{"formula": "Co3Cu2", "sg": "P3m1", "case": "+2% biaxial strain in the (0001) plane", "xc": "PBEsol", "density of electronic states g(E) within roughly 0.2 eV on either side of the Fermi level [states/eV per atom]": 0.863, "degree of spin polarisation around EF [%]": -60.26, "largest local magnetic moment (spin contribution) [μ_B]": 1.644}
{"formula": "SnGe9", "sg": "Imm2", "xc": "GFN1-xTB (tight binding)", "density of electronic states g(E) within roughly 0.2 eV on either side of the Fermi level [states/eV per atom]": 0.027, "polycrystalline shear modulus in the Voigt-Reuss-Hill approximation [GPa]": 31.44, "VRH Young's modulus [GPa]": 81.90}